Task: estimate the DFT-HSE06 result for a neutral missing aluminum atom in tetragonal Al4AsPSb2 [I-4] (pure-element reservoirs, 40-atom supercell) (remark: doubtful: it includes the strain energy of another functional's geometry).
Answer: ΔEf 4.1 eV

Q: What does DFT-HSE06 give for a neutral H interstitial in Sb4O5Br2 [P21/c] (44-atom cell, from the pure elements) (remark: doubtful: it includes the strain energy of another functional's geometry)?
A: The ΔEf is 1.7 eV.

Task: estimate the DFT-PBEsol result for a neutral arsenic interstitial in monoclinic As2In6PSb3 [Cm] (pure-element reservoirs, 24-atom supercell) (remark: doubtful: it relaxed to a cell whose proportions differ from the given one's by over 8%).
Answer: ΔEf 1.9 eV

Q: What does MACE-MPA-0 (machine-learned potential) give for a neutral missing iridium atom (site 2 of 2) in orthorhombic Ir-Ni compound Ir2Ni [Pnma] (supercell size: 24 atoms, chemical potential limit: Ir-rich)?
A: The ΔEf is 1.5 eV.

Q: What does DFT-r2SCAN give for a neutral missing rhodium atom in cubic Zr-Rh-Sn compound Zr6RhSn [Pm-3] (pure-element reservoirs, 32-atom supercell)?
A: The ΔEf is 3.8 eV.

Task: estimate the r2SCAN+rVV10 result for a neutral missing platinum atom (5-fold site) in tetragonal zirconium platinum nickel silicide (Zr2Pt3NiSi4) [P-4m2] (pure-element reservoirs, 40-atom supercell).
Answer: ΔEf 3.6 eV

Task: estimate the r2SCAN+SOC result for a neutral zinc interstitial in monoclinic ordered ZnSe0.125Te0.875 [Cm] (pure-element reservoirs, 32-atom supercell) (remark: doubtful: it includes the strain energy of another functional's geometry).
Answer: ΔEf 2.2 eV

Task: estimate the TM result for a neutral missing zinc atom (site 1 of 2) in tetragonal Hf-Ti-Ir-Zn compound HfTiIr4Zn2 [P4/mmm] (pure-element reservoirs, 32-atom supercell) (remark: doubtful: it includes the strain energy of another functional's geometry).
Answer: ΔEf 2.7 eV